Simulation summary

[HSE06 ΔSCF on r²SCAN+rVV10 geometries] bare β-Si3N4 (0001) surface, surface Si atom (bonded to 3 N, and to O of the adsorbate; 0.3 Å below the adsorbate-free surface's top heavy atom; Si-N 1.61 to 1.81 Å, Si-adsorbate O 1.78 Å) beside intact adsorbed CO2, coverage 0.67 per nm² (remark: its lab check passed, but had no case like this; the surface is metastable, as it has a lower form): E_B(Si 2p3/2) (adsorbate-free surface E_vac = 0, calibrated to one experimental line) = 107.36 eV, Si 2p3/2 CLS relative to the substrate component = 0.55 eV
[RPBE//rev-vdW-DF2] the reaction SiBr3Cl* → SiBr2Cl* + Br* on Mo/Si-terminated tetragonal MoSi2(110) (remark: not checked against measurements): energy change of the surface reaction, each species adsorbed on its own = -0.60 eV
[rev-vdW-DF2 on r²SCAN+rVV10 geometries] amorphous Zr2Al2O7, one Kr atom, at one cell's lowest site, centred 1.76 Å from the nearest atom of the undisturbed glass, closest contact Kr to O 2.67 Å (remark: not checked against measurements; a learned potential made the glass; bonds of the glass change): gas insertion energy E_ins (w.r.t. the free gas, negative for binding) = 3.69 eV
[r2SCAN] hexagonal Hf (space group P63/mmc), zirconium impurity atoms dissolved (remark: this method missed its lab check on differences between solutes): Q_vac (equilibrium, from the most stable site) = 3.55 eV
[PBEsol] polar o-HfO2 co-doped on the cation sublattice with Sc (6.25%) and V (6.25%), stress-free, one quasi-random Hf28Sc2V2O64 cell, single domain, axis 1 the long one and 3 along the polarization as counted from fluorite (remark: not checked against measurements): stiffness coefficient C44 = 76 GPa, stiffness coefficient C55 = 61 GPa, stiffness coefficient C66 = 94 GPa
[rev-vdW-DF2] bare θ-TaN(0001), ending in Ta, ordered monolayer of the amine C6H7N (R-NH2 → RNH2*, R = phenyl), 4.48 molecules per nm², 2 per cell (remark: this kind of calculation missed its lab check; such tilts were far too large; a ring has leant over, and binds through its carbons): average angle between the molecular tails and the surface normal = 53.5 °
[r²SCAN ΔSCF on r²SCAN+rVV10 geometries] adsorbate-free Cu (111) facet, C atom (bonded to 3 H and N; one of 8 alike) of intact adsorbed Ge(NMe2)4, coverage 1.14 per nm² (remark: its lab check passed, but had no case like this; the hole is probably overscreened in this small cell): C 1s core-level binding energy (CLBE, Fermi-level reference, aligned to one measured peak) = 285.82 eV
[TASK on r²SCAN geometries] AlAs (F-43m) with a substitutional cadmium concentration of 1.4×10²¹ cm⁻³ (6.25% of the aluminum sublattice), periodic array of neutral dopants, at the undoped r2SCAN lattice, no spin-orbit coupling (remark: not checked against measurements): number of valence-band holes per acceptor = 1
[optB88-vdW//rev-vdW-DF2] Ti(N(CH3)2)3Cp adsorbed on Si-terminated C54-TiSi2(111) precovered with 8.8 Si per nm², 1.82 nm² cell (remark: the same calculation in rev-vdW-DF2 missed its lab check on clean surfaces; the search may have missed a lower arrangement of the layer): formation energy relative to gas-phase Ti(N(CH3)2)3Cp = -1.59 eV, adsorption energy difference from the bare surface (positive if weaker) = -0.21 eV
[r²SCAN+rVV10] 3-atom Re nanocluster on the (0001) face of 4H-SiC, with one hydrogen atom bound to each outermost silicon atom, lowest form found, including any reaction with the surface (remark: this method missed its lab check; it reacts with the surface, and a lower structure may well be missing): average adatom–adatom binding energy per atom of the cluster, isolated-adatom reference (positive = attractive) = 1.44 eV, E_f/atom, referenced to the bulk metal = 3.38 eV, cluster binding energy per atom with respect to atoms in vacuum (> 0 if bound) = 4.58 eV
[detailed balance with unit sticking on r²SCAN+rVV10//rev-vdW-DF2] CH3CH(CH3)CH3 adsorbed on Al-terminated Ni2Al3(10-11) (remark: the same calculation in rev-vdW-DF2 missed its lab check on binding energies): base-10 logarithm of the desorption rate constant in s⁻¹ at 200 °C = 11.3, base-10 logarithm of the desorption rate constant in s⁻¹ at 300 °C = 11.9, base-10 logarithm of the desorption rate constant in s⁻¹ at 400 °C = 12.3
[HSE06] rock-salt MgO, boron-lithium pair (B_{Mg}–Li_{Mg}), charge -1, spin 1/2, about Cs symmetry, nucleus: O with 5 Mg at 1.96 to 2.05 Å, 2.8 Å from the atom with the most spin, mean of 2 alike: p contribution to the site's PAW-sphere spin magnetisation = 0.018 electrons
[PBEsol + non-self-consistent spin-orbit coupling on rescaled r²SCAN geometries] cubic Nb3Al (space group Pm-3n), freestanding 1.01 nm (110) film, 11 atomic layers, both faces Nb-terminated and cut 0.92 Å above the next Al layer, 300 K, current along [001] (remark: not checked against measurements; functionals differ widely on its moments): ballistic conductance per unit width at E − E_F = -0.2 eV = 5.99 G₀/nm, ballistic conductance per unit width at E − E_F = -0.1 eV = 6.34 G₀/nm, ballistic conductance per unit width at E − E_F = +0.1 eV = 5.92 G₀/nm, ballistic conductance per unit width at E − E_F = +0.2 eV = 4.24 G₀/nm
[PBEsol] (101) surface of α-cristobalite SiO2 with 4.9 Q³ silanols/nm², band of the O-H stretch of OH bonded to Si (one mode per cell) at the reacting site before the step O-SiMe3* + GaMe3 → O-GaMe2* + SiMe4 (earlier: SiMe3(NMe2) binds at O-H and loses NMe2 as HNMe2), 1.6 nm² cell (remark: such values missed their lab check in r2SCAN+rVV10): wave number (harmonic) = 3651 cm-1
[HSE06 on r²SCAN geometries] low-density a-InGaZnO4 model with ρ = 4.75 g·cm⁻³, O atom (bonded to 3 In; 2.38 Å from the defect) at an O vacancy holding one H (charge -1; as H on metal; the missing O was bonded to 3 In; nearest metals In at 1.7 Å, In at 1.7 Å, In at 2.2 Å, Zn at 3.1 Å and Zn at 3.3 Å) (remark: such values missed their lab check; a learned potential made the glass; it may ionize in a larger cell; metals trap two of the electrons, and in HSE06 such forms are almost never as stable as charge +1): nuclear quadrupole coupling constant C_Q of ¹⁷O = 3.84 MHz
[DD-PBE0 on HSE06 geometries] α-Al2O3 (space group R-3c), La on Al's site next to Zr on Al's site, charge +2, spin 1/2, about C1 symmetry: sum of Al atomic spin populations = -0.02 electrons, sum of La atomic spin populations = 0.03 electrons, sum of O atomic spin populations = 0.99 electrons, sum of Zr atomic spin populations = 0.00 electrons